DFT (r2SCAN) predicts that Fe₅₃Au (space group No. 155) has a density of 7.89 g/cm³, an energy above competing phases of 142 meV/atom, a cohesive energy of 4.50 eV/atom and a states at Fermi level of 0.68 per eV per atom.